Computed values

We ran DFT-r2SCAN on an O atom (bonded to 2 Ga and 1 Zn; 2.88 Å from the defect) at an O vacancy holding one H (charge -1; as H on metal; the missing O was bonded to 2 Ga and 1 Zn; nearest metals Ga at 1.2 Å, Ga at 1.8 Å, Zn at 2.1 Å, Ga at 3.4 Å and Ga at 3.7 Å) in amorphous gallium-zinc oxide (1:1 Ga:Zn) (remark: such values missed their lab check; a learned potential made the glass; metals trap two of the electrons) and found that its quadrupole coupling C_Q of ¹⁷O is 4.84 MHz and its field-gradient asymmetry η is 0.57.